At the DFT-PBEsol level, VSrO2Se (P4/mmm) (in the SrNbO2Se lattice) (remark: doubtful) shows a magnetic moment of 0.20 μB/atom.
According to DFT (LDA), antiperovskite SnCo3C (Pm-3m) has a magnetic moment of 0.18 μB/atom.